| Formula | Symmetry | Theory | Result |
|---|---|---|---|
| SrCuAgSi2 | I-4m2, #119 | DFT (r2SCAN) | unscreened Drude plasma energy 5.52 eV; minimum unscreened plasma energy over polarizations 5.18 eV; ħω of the lowest plasmon 14.15 eV; fraction of incident sunlight absorbed by an opaque specimen 46 %; visible light transmittance of a 10 nm film 43 %; hyperbolic spectral bandwidth Δ(ħω) 0.00 eV |
| Ag6Se2F | C2/m, #12 | DFT (r2SCAN) | unscreened Drude plasma energy 2.30 eV; minimum unscreened plasma energy over polarizations 1.62 eV; interband threshold energy E_ib 0.39 eV; fraction of incident sunlight absorbed by an opaque specimen 63 %; visible light transmittance of a 10 nm film 39 %; hyperbolic spectral bandwidth Δ(ħω) 0.17 eV |
| Au2In3Ga | P-4m2 | DFT (r2SCAN) | unscreened Drude plasma energy 7.18 eV; ħω of the lowest plasmon 10.55 eV; −ε_1/ε_2 at 633 nm 0.32; fraction of incident sunlight absorbed by an opaque specimen 24 %; visible light transmittance of a 10 nm film 13 %; hyperbolic spectral bandwidth Δ(ħω) 0.00 eV |
| IrCu4Zn3 | Immm, #71 | DFT (r2SCAN) | unscreened Drude plasma energy 5.73 eV; minimum unscreened plasma energy over polarizations 5.24 eV; ħω of the lowest plasmon 14.39 eV; −ε_1/ε_2 at 633 nm 0.41; fraction of incident sunlight absorbed by an opaque specimen 33 %; visible light transmittance of a 10 nm film 26 % |
| Zr3N2S | P6_3/mmc, #194 | DFT (r2SCAN) | unscreened Drude plasma energy 3.19 eV; ħω of the lowest plasmon 15.61 eV; −ε_1/ε_2 at 633 nm 0.65; fraction of incident sunlight absorbed by an opaque specimen 31 %; visible light transmittance of a 10 nm film 24 %; hyperbolic spectral bandwidth Δ(ħω) 0.00 eV |
| ZrFeGa | Imma, #74 | DFT (r2SCAN) | unscreened Drude plasma energy 3.76 eV; minimum unscreened plasma energy over polarizations 2.97 eV; ħω of the lowest plasmon 17.25 eV; fraction of incident sunlight absorbed by an opaque specimen 44 %; visible light transmittance of a 10 nm film 25 %; hyperbolic spectral bandwidth Δ(ħω) 0.00 eV |
| HfZr5P6 | C2/m, #12 | DFT (r2SCAN) | unscreened Drude plasma energy 6.09 eV; minimum unscreened plasma energy over polarizations 5.91 eV; ħω of the lowest plasmon 18.99 eV; −ε_1/ε_2 at 633 nm 0.10; fraction of incident sunlight absorbed by an opaque specimen 39 %; visible light transmittance of a 10 nm film 44 % |
| HfPd2Ga2 | Pmmn, #59 | DFT (r2SCAN) | unscreened Drude plasma energy 3.89 eV; minimum unscreened plasma energy over polarizations 2.39 eV; ħω of the lowest plasmon 13.53 eV; fraction of incident sunlight absorbed by an opaque specimen 41 %; visible light transmittance of a 10 nm film 27 %; hyperbolic spectral bandwidth Δ(ħω) 0.00 eV |
| Ba2Au4InGa3 | P-4m2, #115 | DFT (r2SCAN) | unscreened Drude plasma energy 4.54 eV; minimum unscreened plasma energy over polarizations 3.92 eV; ħω of the lowest plasmon 10.66 eV; −ε_1/ε_2 at 633 nm 0.62; fraction of incident sunlight absorbed by an opaque specimen 34 %; visible light transmittance of a 10 nm film 26 % |
| Ca3Pd4Ge2 | C2/m | DFT (r2SCAN) | unscreened Drude plasma energy 4.05 eV; minimum unscreened plasma energy over polarizations 1.53 eV; ħω of the lowest plasmon 11.62 eV; −ε_1/ε_2 at 633 nm 0.70; fraction of incident sunlight absorbed by an opaque specimen 41 %; visible light transmittance of a 10 nm film 45 % |
| Nb2Zn3Al3 | Pmmm, #47 | DFT (r2SCAN) | unscreened Drude plasma energy 4.96 eV; minimum unscreened plasma energy over polarizations 4.90 eV; ħω of the lowest plasmon 16.72 eV; fraction of incident sunlight absorbed by an opaque specimen 49 %; visible light transmittance of a 10 nm film 27 %; hyperbolic spectral bandwidth Δ(ħω) 0.00 eV |
| TiFeNi2 | P4/mmm, #123 | DFT (r2SCAN) | unscreened Drude plasma energy 3.76 eV; minimum unscreened plasma energy over polarizations 3.69 eV; ħω of the lowest plasmon 13.38 eV; fraction of incident sunlight absorbed by an opaque specimen 39 %; visible light transmittance of a 10 nm film 11 %; hyperbolic spectral bandwidth Δ(ħω) 0.00 eV |